{"compound": "Os₃GdNaSi₃", "space_group": "#129", "method": "r²SCAN", "bulk modulus [GPa]": 97}
{"compound": "MnFeSi", "space_group": "P-62m", "method": "r²SCAN", "bulk modulus [GPa]": 170}
{"compound": "Nb₈La₃O₂₄", "space_group": "#12", "method": "r²SCAN", "bulk modulus [GPa]": 193}
{"compound": "Sc₃SbTe", "space_group": "#62", "method": "PBEsol", "bulk modulus [GPa]": 75}
{"compound": "Ga₃Co₂", "space_group": "#164", "method": "r²SCAN", "bulk modulus [GPa]": 141}
{"compound": "Ba₂TeCl₂", "space_group": "#139", "method": "r2SCAN+rVV10", "bulk modulus [GPa]": 30}
{"compound": "Sn₃CuHf₅", "space_group": "#193", "method": "r²SCAN", "bulk modulus [GPa]": 127}
{"compound": "WLaB₄", "space_group": "#55", "method": "r²SCAN", "bulk modulus [GPa]": 202}
{"compound": "HfGaGdCaO₆", "space_group": "#7", "method": "r²SCAN", "bulk modulus [GPa]": 186}
{"compound": "VZnLiO₄", "space_group": "#146", "method": "r²SCAN", "bulk modulus [GPa]": 74}
{"compound": "Tc₃Zr₄BaAs", "space_group": "#129", "method": "r²SCAN", "bulk modulus [GPa]": 42}
{"compound": "TcYSi₃", "space_group": "#107", "method": "r²SCAN", "bulk modulus [GPa]": 116}
{"compound": "Ga₃AsS₃", "space_group": "#31", "method": "r2SCAN+rVV10", "bulk modulus [GPa]": 51}
{"compound": "Nb₄YS₈", "space_group": "#194", "method": "r²SCAN", "bulk modulus [GPa]": 76}
{"compound": "Mo₃Hg₂Br₈", "space_group": "#2", "method": "r2SCAN+rVV10", "bulk modulus [GPa]": 17}
{"compound": "A15 Nb₃Ge", "space_group": "#223", "method": "r²SCAN", "bulk modulus [GPa]": 184}
{"compound": "PdK₈I₆", "space_group": "#225", "method": "r2SCAN+rVV10", "bulk modulus [GPa]": 11}
{"compound": "SnBiI₅", "space_group": "#12", "method": "r2SCAN+rVV10", "bulk modulus [GPa]": 12}
{"compound": "Mo₇Hf", "space_group": "#12", "method": "r²SCAN", "bulk modulus [GPa]": 245}
{"compound": "WMgPb₂O₆", "space_group": "#62", "method": "r2SCAN+rVV10", "bulk modulus [GPa]": 108}
{"compound": "La5NSe4", "space_group": "I4/m", "method": "r²SCAN", "bulk modulus [GPa]": 75}
{"compound": "Rb3As2Cl9", "space_group": "P-3m1", "method": "r2SCAN+rVV10", "bulk modulus [GPa]": 19}
{"compound": "V₂MgO₅", "space_group": "#63", "method": "r2SCAN+U+rVV10", "bulk modulus [GPa]": 114}
{"compound": "Y₂Ca₅O₈", "space_group": "#71", "method": "r²SCAN", "bulk modulus [GPa]": 110}
{"compound": "GaAs₃O₉", "space_group": "#9", "method": "r²SCAN", "bulk modulus [GPa]": 56}
{"compound": "W₂CuErO₈", "space_group": "#13", "method": "r²SCAN", "bulk modulus [GPa]": 109}
{"compound": "Ni4Zn2AlGe", "space_group": "Pmmm", "method": "r²SCAN", "bulk modulus [GPa]": 176}
{"compound": "Hf4Ge6SbTe", "space_group": "Amm2", "method": "r2SCAN+rVV10", "bulk modulus [GPa]": 114}
{"compound": "Pt₃Sc₂Ca", "space_group": "#123", "method": "r²SCAN", "bulk modulus [GPa]": 111}
{"compound": "Cu₃SCl₂", "space_group": "#44", "method": "r²SCAN", "bulk modulus [GPa]": 58}
{"compound": "SmOsGe", "space_group": "I4/mmm", "method": "r²SCAN", "bulk modulus [GPa]": 91}
{"compound": "Ca₂LiAsSe", "space_group": "#194", "method": "r2SCAN+rVV10", "bulk modulus [GPa]": 51}